First-principles data

compound	space group	system	theory	surface energy per unit area [J/m2]
Mo2MnB2	P4/mbm	(310) slab	DFT-r2SCAN	3.20
Mn2CoAl	F-43m	(110) slab	DFT-r2SCAN	2.11
Ag2HgSiTeSe3	Cm	(001) slab	r²SCAN+rVV10	0.36
SrIn2S4	Imma	(211) slab	DFT-r2SCAN	0.25
BiNiSe	P213	(201) slab, no spin	RPBE	0.31
LiMg2Ag2	I4/mmm	(103) surface	DFT-r2SCAN	0.84
La2NiAl6Si4	R-3m	(0001) slab, no spin	DFT-r2SCAN	0.98
BaAu2Ga2	Pnma	(102) slab	DFT-r2SCAN	0.74